First-principles data

With r2SCAN, we obtain for the (010) surface plane of orthorhombic Y4CS2 (space group Cmmm) (terminated by half a layer of Y2C over Y) a shift of the outer Y atoms toward the vacuum, relative to the slab midplane of -0.10 Å and a shift of the outer C atoms toward the vacuum, relative to the slab midplane of -0.24 Å.